Calculated properties

| Compound | Symmetry | System | Method | Remark | Result |
|---|---|---|---|---|---|
| HZO | P2_1 | Na_Hf, atomically ordered alloy | hybrid DFT (HSE06) | this charge state isn't settled | nearest-neighbour distance d_NN of Na (neighbour: O), charge +2 2.14 Å; magnitude of the Na displacement from its lattice site for defect charge +2 0.35 Å; nearest-neighbour distance d_NN of Na (neighbour: O), charge 0 2.07 Å; magnitude of the Na displacement from its lattice site for defect charge 0 0.31 Å; nearest-neighbour distance d_NN of Na (neighbour: O), charge -1 2.07 Å; magnitude of the Na displacement from its lattice site for defect charge -1 0.24 Å |
| non-crystalline Si3N4 with 4.3 surface NH2 and 4.3 surface NH per square nanometer | - | tetrakis(dimethylamido)titanium adsorbed on a full inhibitor layer of acetic acid (bound by AcOH + NH2* → C2H3O2* + NH3; 4.3 per nm²), less one molecule per cell,, supercell area of 1.16 nm² | transition-state theory on r²SCAN+rVV10 | not checked against measurements; one patch of a glass that a learned potential made; the slab has a lower form; with estimated vibrations | Arrhenius activation energy of molecular desorption at 250 °C 0.77 eV; log10 of the prefactor of molecular desorption in s⁻¹ at 250 °C 18.8; log10 of the molecular desorption rate constant in s⁻¹ at 150 °C 9.7; log10 of the molecular desorption rate constant in s⁻¹ at 250 °C 11.4; log10 of the molecular desorption rate constant in s⁻¹ at 350 °C 12.6 |
| zinc-blende gallium(III) arsenide | - | (V_Ga–Ti_Ga) defect complex, in the most stable geometry along its diffusion pathway | DFT (PBEsol) | a rival form or path lies close; the same calculation in r2SCAN missed its lab check | lowest principal value of the defect elastic dipole, q = -2, Fermi energy at the valence-band maximum (expansion positive) -8.0 eV; second-largest principal value of the elastic dipole tensor P_ij at q = -2 with the Fermi level at the valence band edge (positive sign for expansion) -6.5 eV; P_1 in the -2 charge state for E_F = E_v (elastic dipole principal values ordered P_1 ≥ P_2 ≥ P_3, positive for dilatation of the crystal) -5.9 eV |
| InGaZnO4 in a low-density amorphous state at 5.24 g/cm³ | - | In atom (bonded to 5 O; 2.65 Å from the defect) at interstitial H (charge -1; as a hydroxyl; nearest metals Zn at 2.5 Å, In at 2.7 Å, Zn at 2.7 Å, Ga at 3.0 Å and Zn at 3.2 Å) | LAK on r²SCAN geometries | such values missed their lab check, which had only other elements; a learned potential made the glass; metals trap two of the electrons, and in HSE06 such forms are almost never as stable as charge +1; includes a lasting rearrangement of the glass; the sign means little, as η is near 1 | quadrupole coupling constant C_Q of ¹¹⁵In -146 MHz |
| α-aluminium fluoride | R-3c | Ni_i | hybrid DFT (HSE06) | a lower state may be missing; this method missed its lab check on levels | no-phonon line energy for electron trapping by the defect in charge state +2 5.63 eV; reorganisation energy λ for electron capture by a centre of charge +2 2.00 eV; mean energy of the phonons coupled to electron capture by a center of charge +2 60 meV; HR factor S, lower limit (e⁻ capture, charge state +2) 33.1; configuration-coordinate crossing-point barrier for electron capture by the +2 charge state 1.64 eV; vertical emission energy for radiative electron capture by the +2 state 3.62 eV |
| one Ru atom on free-standing monolayer 1H-MoS2 with Re in place of one Mo | - | - | HSE06+rVV10 on r²SCAN+rVV10 geometries | not checked against measurements | trans-sheet penetration energy barrier measured from the as-landed position 2.69 eV |
| gaseous SOF | - | name: fluorooxosulfur | binary-encounter-Bethe (BEB) theory on Hartree-Fock orbitals with an ωB97M-V threshold | not checked against measurements | maximum total EI cross section 4.88 Å²; electron kinetic energy at the ionisation cross-section peak (E_peak) 98 eV |
| amorphous mixed oxide of indium, gallium and zinc in the atomic proportions 5:1:3 | - | O atom (bonded to 2 In, 1 Ga and 1 Zn; 3.92 Å from the defect) at interstitial H (charge -1; as a hydroxyl; nearest metals In at 2.5 Å, In at 2.6 Å, In at 2.6 Å, In at 2.7 Å and Zn at 3.4 Å) | HSE06 on r²SCAN geometries | such values missed their lab check; a learned potential made the glass; it may ionize in a larger cell; metals trap two of the electrons, and in HSE06 such forms are almost never as stable as charge +1; includes a lasting rearrangement of the glass; the sign means little, as η is near 1 | ¹⁷O quadrupole coupling constant (C_Q) 1.33 MHz |
| gaseous GaCl2(NSi2H6)⁻ | - | doublet, anion of: dichloro(disilylamido)gallium | ωB97X-D3(BJ) | - | charge on the Ga atom from Hirshfeld population analysis (HPA) 0.22 e; Hirshfeld net atomic charge on each chlorine -0.34 e; Hirshfeld charge on the disilylamido ligand -0.54 e; unpaired spin population on gallium from Hirshfeld analysis 0.68; Hirshfeld atomic spin population of each Cl 0.10; Hirshfeld spin population on the disilylamido ligand 0.12 |
| otherwise H-terminated Si(110) | - | reaction F* + H* → HF(g) (recombinative desorption) at two bonded surface atoms (Si-F and Si-H), surface supercell of 1.25 nm² | HSE06-D3(BJ)//r²SCAN+rVV10 with a ωB97M-V cluster correction | r2SCAN+rVV10 missed its lab check on barriers | forward activation energy 3.15 eV; activation energy of the reverse reaction starting from the adsorbed products 0.17 eV; E_a,overall incl. desorption (largest energy increase from any state to a later one) 3.26 eV |
| isolated S⁰–Mn⁰ atom pair | - | lowest electronic state found, head-on collision, vs. center-of-mass energy | scalar-relativistic r²SCAN | not checked against measurements | apsis of the collision at 1 eV 1.561 Å; apsis of the collision at 3 eV 1.500 Å; apsis of the collision at 10 eV 1.357 Å; apsis of the collision at 30 eV 1.153 Å; apsis of the collision at 100 eV 0.896 Å; apsis of the collision at 300 eV 0.690 Å |
| the gas-phase dissociative ionization e⁻ + SiF2(OiPr) → SiF2 + OiPr⁺ (rearranged) + 2 e⁻ | - | - | CCSD(T)//ωB97X-D3(BJ) | not checked against measurements | thermochemical reaction threshold ΔE(0 K) 8.63 eV |